Simulation summary

Formula; Space group; Functional; Absolute local spin moment on Ra including SOC [μ_B]; Total spin magnetization with SOC [μB per formula unit]
hexagonal I4K3Ra; #194; r2SCAN+rVV10; 0.19; 0.97